Computed values

Within PET-MAD-S 1.6 (machine-learned potential), CaSn2Pb2S5 in Imm2, orthorhombic (remark: doubtful: the cell and its end members may not have kept one structure) is found to have an energy relative to the composition-weighted average of CaPb4S5 and CaSn4S5 in their Immm forms of 4.138 meV per atom. Within hybrid DFT (HSE06), CaSnPb3S5 in Imm2, orthorhombic (remark: doubtful: the cell and its end members may not have kept one structure) is found to have an energy relative to the composition-weighted average of CaPb4S5 and CaSn4S5 in their Immm forms of 3.670 meV per atom.